Computed values

Compound & Symmetry & System & Theory & Remark & Result \\
\hline
heavily doped InGaZnO4 (R3m) in which 1.4×10²¹ tin atoms per cm³ replace 11.1% of the indium atoms & - & non-SOC calculation, crystal with distinct Ga and Zn layers, ordered array of charge-neutral dopants, undoped lattice constants from r2SCAN & HSE06 on r2SCAN geometries & this method missed its lab check & ε_F − ε_v 4.083 eV; shift of the absorption edge to higher energy 1.101 eV; electron optical effective mass 0.447 mₑ; intraband plasma frequency 2.05 eV \\
ZrO2 with the tetragonal P42/nmc structure & - & epitaxially strained to the (111) plane of the polar phase at +1% biaxial strain, in its own lowest-energy orientation & DFT (LDA) & not checked against measurements & average ion-clamped dielectric constant ε_∞ 5.57 \\
Cl on O's site in amorphous In-Ga-Zn oxide (In:Ga:Zn = 5:1:3) & - & at an O site originally bonded to Zn at 2.10 Å, In at 2.10 Å, In at 2.12 Å, In at 2.33 Å, Fermi level at the conduction band minimum, against ½Cl2 and ½O2 & DFT-HSE06 & a learned potential made the glass; not checked against measurements; one site in one model & ΔE_f (charge +1) 1.38 eV \\
amorphous In2O3 & - & O atom (neighbours In at 2.10 Å (which has 4 O), In at 2.12 Å (5 O), In at 2.21 Å (5 O); 2.67 Å from the defect) at an O vacancy holding one H (charge +1; as H on metal; the missing O was bonded to 3 In; nearest metals In at 2.2 Å, In at 2.2 Å, In at 2.3 Å, In at 3.8 Å and In at 3.8 Å) & DFT-r2SCAN & such values missed their lab check; a learned potential made the glass & ¹⁷O quadrupolar coupling constant C_Q 5.17 MHz; electric field gradient asymmetry parameter 0.28 \\
clean α-Al2O3(0001) & - & ligand transfer O* + NbF5 → O-NbF4* + F*, which hands F to a top Al atom (originally bonded to 3 O), cell area 1.37 nm² & r2SCAN+rVV10 & - & ΔE_ZPE for the barrier measured from the adsorbed state -0.02 eV; zero-point energy correction to the transition-state energy, relative to the separated reactants 0.04 eV; zero-point vibrational energy correction to the adsorption energy before reaction 0.07 eV; ZPE(product) − ZPE(separated reactants) 0.04 eV \\
MoSi2 & I4/mmm & free-standing [110] NW (diameter 0.47 nm), 6 atoms per unit cell, composition Mo2Si4 & RPBE on rescaled r2SCAN geometries & partly reconstructed from the ideal cut; functionals differ widely on its moments; its moments gain little, and may vanish with more k-points & largest local magnetic moment on any atom 0.00 Bohr magnetons \\
the gas-phase dissociative ionization e⁻ + ZnHBr → ZnH⁺ + Br + 2 e⁻ & - & - & PBE0-D3(BJ)//ωB97X-D3(BJ) & not checked against measurements & thermodynamic threshold energy at 0 K 11.95 eV \\
amorphous Si3N4 bearing 4.3 NH2 groups and 4.3 NH groups per square nanometer & - & W atom (bonded to 6 F, and to 2 N of the surface) of intact adsorbed WF6, adsorption density 0.86 nm⁻² & r2SCAN+rVV10 & one small patch, and a learned potential made the glass; the surface is metastable, as it has a lower form; partly dissociated, with a bond stretched by over 18% & length of the shortest tungsten–fluorine bond 1.86 Å; longest W-F bond distance 2.27 Å; shortest W–N bond length to the surface 2.18 Å; maximum W–N bond distance to the substrate 2.31 Å; vertical distance above the highest heavy atom of the adsorbate-free surface 0.7 Å \\
reaction Co(tmeda)(C2H4)Cl* → Co(tmeda)Cl* + C2H4* on Al/Co-terminated CoAl(110) & - & tmeda: tetramethylethylenediamine & rev-vdW-DF2 & this method puts whole depositions too far uphill; a pose with a barely broken bond is lower & reaction energy with each species adsorbed separately -0.56 eV \\
3R-MoS2 & R3m & La-on-Mo substitution (La_Mo) & DD-RSH-CAM & a lower state may be missing; this method missed its lab check & highest stable charge state 0.00 e \\
Ni on the Sc site at the Σ5 (210)[001] symmetric tilt grain boundary of L1_2 Al3Sc & - & number of solute atoms per unit GB area = 2.68 nm⁻² & PBEsol + Landauer transport & the same calculation in r2SCAN missed its lab check on pure metals' clean boundaries; may not be converged & solute-induced increase in specific grain boundary resistance 0.89 fΩ m²; specific resistance 2.37 fΩ m²; average reflection probability R 57.8 %; G/A (Landauer) 0.2442 ×10¹⁵ S/m² \\
isolated neutral Co–Rb diatomic system & - & lowest electronic state found, positive when Rb carries the partial positive charge & scalar-relativistic r2SCAN & - & dipole at 1.2 Å internuclear separation -0.78 D; dipole at 1.3 Å internuclear separation -0.44 D; dipole at 1.4 Å internuclear separation 0.05 D; dipole at 1.5 Å internuclear separation 0.64 D; dipole at 1.6 Å internuclear separation 1.31 D; dipole at 1.8 Å internuclear separation 5.52 D \\